Computed values

DFT-PBE predicts that tetragonal ZrTiN2 (P4/mmm, no. 123) has an a-axis length of 3.151 angstrom and a lattice parameter c of 4.438 angstrom.
DFT-PBEsol gives cubic AlRe3 (Fm-3m, no. 225) a N(E) within ~0.4 eV of EF of 0.696 states/eV per atom.